The reaction [C2H4S2]H* + HfCl4 → [C2H4S2]HfCl3* + HCl at a full inhibitor layer of 1,2-ethanedithiol (bound by ethanedithiol + OH* → C2H5S2* + H2O; 3.3 per nm²), less one molecule per cell, on amorphous HfO2 with 6.7 OH per nm² (1.19 nm² cell, gas at 10 Pa) was studied in transition-state theory on HSE06-D3(BJ)//r2SCAN+rVV10 (remark: not checked against measurements; one patch of a glass that a learned potential made; with estimated vibrations), where its base-10 logarithm of the per-site net rate in s⁻¹ at 150 °C, assuming no competing reactions equals -1.8, its base-10 logarithm of the per-site net rate in s⁻¹ at 250 °C, assuming no competing reactions equals 1.2 and its base-10 logarithm of the per-site net rate in s⁻¹ at 350 °C, assuming no competing reactions equals 2.2. Within transition-state theory on r2SCAN+rVV10, the reaction HfCp(NMe2)3 → Hf(C5H5)(NMe2)2* + NMe2* (HfCp(NMe2)3 = (cyclopentadienyl)tris(dimethylamido)hafnium) at a full inhibitor layer of butyltrihydroxysilane (bound by Si(nBu)(OH)3 → SiC4H11O3* + ½ H2; 5.4 per nm²), less one molecule per cell, on bare W(110) slab (surface cell area 1.48 nm², p = 10 Pa) (remark: not checked against measurements; from a constrained structure, not a true saddle; the final products' energy is unknown; the reference layer relaxed to a lower form; with estimated vibrations) is found to have a base-10 logarithm of the per-site net rate in s⁻¹ at 150 °C, assuming no competing reactions of -100.9, a base-10 logarithm of the per-site net rate in s⁻¹ at 250 °C, assuming no competing reactions of -83.0 and a base-10 logarithm of the per-site net rate in s⁻¹ at 350 °C, assuming no competing reactions of -70.8. The reaction CoCp2 → C10H9Co* + H* (by C-H scission; CoCp2 = bis(cyclopentadienyl)cobalt) on bare Mo(110) (1.12 nm² cell, gas at 10 Pa) was studied in transition-state theory on r2SCAN+rVV10 (remark: this method missed its lab check on sticking probabilities; crowded by its periodic images; the adsorbed molecule has a nearly broken bond), where its base-10 logarithm of the per-site net rate in s⁻¹ at 150 °C, assuming no competing reactions equals 4.3, its base-10 logarithm of the per-site net rate in s⁻¹ at 250 °C, assuming no competing reactions equals 4.2, its base-10 logarithm of the per-site net rate in s⁻¹ at 350 °C, assuming no competing reactions equals 4.2 and its base-10 logarithm of the per-site net rate in s⁻¹ at 450 °C, assuming no competing reactions equals 4.2. The reaction N-H* + MoCp2H2 → N-MoH2(C5H5)* + CpH (MoCp2H2 = bis(cyclopentadienyl)dihydridomolybdenum) at a full inhibitor layer of acetic acid (bound by AcOH + NH2* → C2H3O2* + NH3; 4.3 per nm²) on amorphous Si3N4 with 4.3 NH2 and 4.3 NH per nm² (1.16 nm² cell, gas at 10 Pa) was studied in transition-state theory on rev-vdW-DF2//r2SCAN+rVV10 (remark: not checked against measurements; from a constrained structure, not a true saddle; its edge-sharing tetrahedra may be unusually reactive; one patch of a glass that a learned potential made; other bonds change too; the slab has a lower form; with estimated vibrations), where its base-10 logarithm of the per-site net rate in s⁻¹ at 150 °C, assuming no competing reactions equals -31.9, its base-10 logarithm of the per-site net rate in s⁻¹ at 250 °C, assuming no competing reactions equals -26.1 and its base-10 logarithm of the per-site net rate in s⁻¹ at 350 °C, assuming no competing reactions equals -22.1.